[rev-vdW-DF2] the reaction HI* → H* + I* on Ru(0001) precovered with 1.9 (MeCp) per nm², 1.59 nm² cell (remark: this method missed its lab check on clean surfaces' barriers; the clean surface's value is doubtful; the clean surface's cell may differ in width): transition-state energy relative to that on the clean surface, both referenced to the gas phase = 0.19 eV
[RPBE//rev-vdW-DF2] reaction Ir(MeCp)(cod)* → Ir(cyclo[CCH2CH2CHCHCH2CH2CH])(MeCp)* + H* on Ir(211) precovered with 7.7 O per nm², 1.82 nm² cell, cod: 1,5-cyclooctadiene (remark: it binds differently on the clean surface): transition-state energy relative to that on the clean surface, both referenced to the gas phase = 5.29 eV